Computed values

| Formula | System | Functional | Remark | Result |
|---|---|---|---|---|
| *MoO₂Cl₂ → *MoOCl₂ + *O on Mo(110) predosed with hydrogen to 5.3 atoms nm⁻² | 1.12 nm² cell | harmonic transition-state theory on optB88-vdW//rev-vdW-DF2 | the same calculation in rev-vdW-DF2 missed its lab check on clean surfaces' barriers; it may split as it lands; may be too fast, as any rise to the separated fragments isn't counted | log10 of the forward rate coefficient in s⁻¹ at 200 °C 10.0; log10 of the forward rate coefficient in s⁻¹ at 300 °C 10.6; log10 of the forward rate coefficient in s⁻¹ at 400 °C 11.0 |
| cyclo[C(CHC)CH(O)CCHCHCH]* + O* → cyclo[C(CHC)CCHCHCCH(O)]* + OH* on Ru(101̄5) | - | harmonic transition-state theory on RPBE//rev-vdW-DF2 | - | log10 of the forward reaction rate per site in s⁻¹ at unit coverages and 200 °C -5.0; log10 of the forward reaction rate per site in s⁻¹ at unit coverages and 300 °C -1.9; log10 of the forward reaction rate per site in s⁻¹ at unit coverages and 400 °C 0.4; base-10 logarithm of the per-site reverse rate constant in s⁻¹ at 300 °C and unit coverages 1.5 |
| reaction Rh(cod)(Cp)* → Rh(Cp)* + cod* on Rh(211) | cod: 1,5-cyclooctadiene | harmonic transition-state theory on RPBE//rev-vdW-DF2 | DFT didn't follow the whole path; the reactant is unbound in this method, so this means little | log10 of the forward rate coefficient in s⁻¹ at 200 °C 11.2; log10 of the forward rate coefficient in s⁻¹ at 300 °C 11.6; log10 of the forward rate coefficient in s⁻¹ at 400 °C 11.8 |
| the reaction ScCpCl* → Sc(Cp)* + Cl* on Sc/Si-terminated ScSi(010) (axes c < a < b) | - | harmonic transition-state theory on RPBE//rev-vdW-DF2 | the program warned about an electronic state | log10 of the forward rate coefficient in s⁻¹ at 200 °C 6.1; log10 of the forward rate coefficient in s⁻¹ at 300 °C 7.4; log10 of the forward rate coefficient in s⁻¹ at 400 °C 8.2; base-10 logarithm of the per-site reverse rate constant in s⁻¹ at 300 °C and unit coverages 13.0 |